Within HSE06, lithium scandium pyrophosphate (LiScP2O7) (space group P21) is found to have a calculated least direct gap of 7.18 eV and a calculated band gap with spin-orbit coupling of 7.05 eV.

Zn2KCs3Cl8 (space group P-3m1) was studied in r2SCAN+rVV10, where its calculated least direct gap equals 5.34 eV.

MoNaRb2OF5 (space group Fmm2) was studied in HSE06, where its calculated least direct gap equals 2.16 eV.

Within HSE06, C2H8N8O6 (space group P-1) is found to have a calculated least direct gap of 2.63 eV and a calculated band gap with spin-orbit coupling of 2.63 eV.

Within HSE06, TiCs2TeS2 (space group Cmcm) is found to have a calculated least direct gap of 1.83 eV, a calculated band gap with spin-orbit coupling of 1.77 eV and a calculated least direct gap with spin-orbit coupling of 1.79 eV.

Within HSE06, MoSnF6 (space group C2/m) is found to have a calculated least direct gap of 2.04 eV.

Within HSE06, LuPS4 (space group P21/c) is found to have a calculated least direct gap of 3.13 eV and a calculated band gap with spin-orbit coupling of 3.13 eV.

In the lab, In2O3 (Ia-3) shows a band gap of 2.9 eV (bixbyite) and a band gap of 2.8 eV (cubic, direct). cubic indium(III) oxide was studied in GW (G0W0@r2SCAN), where its calculated least direct gap equals 2.86 eV, its quasiparticle weight at valence top equals 0.76, its quasiparticle weight at conduction bottom equals 0.83, its calculated band gap with spin-orbit coupling equals 2.85 eV and its calculated least direct gap with spin-orbit coupling equals 2.85 eV.

Ga2BaTe2S2 (space group Cccm) was studied in HSE06, where its calculated least direct gap equals 2.23 eV, its calculated band gap with spin-orbit coupling equals 2.08 eV and its calculated least direct gap with spin-orbit coupling equals 2.20 eV.

CuZnPdO4 (space group Imma) was studied in r2SCAN+U, where its calculated least direct gap equals 1.06 eV.

Experiment gives Nb2Sn2O7 (pyrochlore, Fd-3m) a band gap of 2.4 eV. Nb2Sn2O7 (space group C2/m) was studied in GW (G0W0@r2SCAN), where its calculated least direct gap equals 3.34 eV, its quasiparticle weight at valence top equals 0.78, its quasiparticle weight at conduction bottom equals 0.78, its calculated band gap with spin-orbit coupling equals 3.10 eV and its calculated least direct gap with spin-orbit coupling equals 3.33 eV.

Sr2LaPaAs4 (space group P2/m) was studied in HSE06, where its calculated least direct gap equals 0.76 eV, its calculated band gap with spin-orbit coupling equals 0.64 eV and its calculated least direct gap with spin-orbit coupling equals 0.67 eV.